Computed values

| Compound | Symmetry | Method | V/N [Å3/atom] |
|---|---|---|---|
| Ag7 Al1 Au3 | P3m1 | DFT (r2SCAN) | 18 |
| Co2Ni5Pd | Pbam | DFT (r2SCAN) | 11 |